Simulation summary

- amorphous In-Ga-Zn oxide (In:Ga:Zn = 4:2:3), O atom (bonded to 2 In, 1 Ga and 1 Zn; 3.04 Å from the defect) at an O vacancy (charge 0; the missing O was bonded to 1 In, 1 Ga and 1 Zn; nearest metals Ga at 1.7 Å, Zn at 1.9 Å, In at 2.4 Å, Zn at 3.0 Å and Zn at 3.5 Å): DFT (r2SCAN) (remark: not checked against measurements; a learned potential made the glass; with the core hole its sign may differ) initial-state chemical shift of the O 1s binding energy from its mean in the defect-free film 0.18 eV, initial-state chemical shift of the O 1s XPS binding energy from the same atom's defect-free value -0.01 eV
- bare Ge(100), with buckled dimers (p(2×2)), Si atom (in Cl2Si; bonded to 2 Cl, and to 2 Ge of the surface) of the adsorbed product of the step SiCl3* → SiCl2* + Cl* (earlier: Si2Cl6 dissociates at its bond to SiCl3; SiCl3 = trichlorosilyl), coverage 0.78 per nm²: r2SCAN ΔSCF on r2SCAN+rVV10 geometries (remark: not checked against measurements; the product may have lower forms) Si 2p3/2 XPS chemical shift referenced to the Si atom bonded to Si and 3 Cl in the free Si2Cl6 molecule -3.27 eV, initial-state contribution to the Si 2p3/2 core-level shift relative to Si bonded to 3 Cl and Si in gas-phase Si2Cl6 -0.81 eV, final-state contribution to the Si 2p3/2 core-level shift relative to Si bonded to 3 Cl and Si in gas-phase Si2Cl6 -2.46 eV
- hexagonal 2H-WS2 (P63/mmc) with W sites 4.17% occupied by Ti (7.7×10²⁰ dopants/cm³), layered bulk, neutral dopants in a periodic supercell, undoped r2SCAN+rVV10 lattice parameters, without SOC: LAK on r2SCAN+rVV10 geometries (remark: not checked against measurements; its carriers just fill a band of the ordered array, and might be free in a random alloy) shift of the lowest VBM sublevel (doped − undoped) -0.743 eV, spectral weight (SW) of the lowest of the levels split from the top of the valence band 10 %, dopant-induced energy shift of the second-lowest-lying state split from the valence-band edge 0.171 eV, weight of the second-lowest split VBM level in the spectral function 89 %
- SiO2 on Si(111), Si atom (bonded to 4 O at 1.59 to 1.64 Å; 4.0 Å from the defect's centre; 2.2 Å into the amorphous SiO2 from the interface) at an O dangling bond (backed by one Si) (charge 0; spin moment 1 μB; 4.2 Å into the amorphous SiO2 from the interface) in a stack: PBEsol ΔSCF on HSE06 geometries (remark: atoms' shifts narrowly missed their lab check; one small model of the interface; atoms move off their sites; the defect has rebonded away from its first site; the frozen core made Si's shifts 12% too large in test molecules; includes this model's interface dipole) initial-state term of the Si 2p XPS chemical shift, measured from the mean peak position within the Si layer of the defect-free model 1.53 eV, Si 2p BE shift due to core-hole screening, relative to the mean line inside the Si in the absence of the defect 1.97 eV